First-principles data

[DFT (r2SCAN)] Ba4Nb10O25 (space group I-4, tetragonal): magnetic moment = 0.0 μB per atom
[hybrid DFT (HSE06)] Ba2GaGeN (space group P21/m): magnetic moment = 0.0 μB per atom
[DFT (r2SCAN)] cadmium dithiocyanate (space group C2/m, monoclinic): magnetic moment = 0.0 μB per atom
[DFT (r2SCAN)] Rh3BiH (space group Pm-3m): magnetic moment = 0.0 μB per atom
[DFT (r2SCAN)] Li4ZnSeS2 (space group I-4m2): magnetic moment = 0.0 μB per atom
[DFT (r2SCAN)] CuIr2Te4 (space group P2/m, monoclinic): magnetic moment = 0.0 μB per atom
[r2SCAN+D4] LaScSe3 (space group Cmcm, orthorhombic): magnetic moment = 0.0 μB per atom
[DFT (r2SCAN)] CaMgGeO4 (space group Pnma): magnetic moment = 0.0 μB per atom
[r2SCAN+rVV10] KTl2TaS4 (space group I-42m, tetragonal): magnetic moment = 0.0 μB per atom
[r2SCAN+rVV10] RbBrF2 (space group R-3m): magnetic moment = 0.0 μB per atom
[DFT (r2SCAN)] Y2AlTaO7 (space group P21): magnetic moment = 0.0 μB per atom
[DFT (r2SCAN)] Li3NbS4 (space group Pm-3m): magnetic moment = 0.0 μB per atom
[DFT-PBEsol] Cu3In2Ga (space group P6/mmm, hexagonal): magnetic moment = 0.0 μB per atom
[vdW-DF3-opt2] Ti2CO2 (space group R-3m, rhombohedral): magnetic moment = 0.0 μB per atom
[DFT (r2SCAN)] Zn2TiO4 (space group Imma): magnetic moment = 0.0 μB per atom
[r2SCAN+rVV10] YNi2Be3 (space group P6/mmm): magnetic moment = 0.0 μB per atom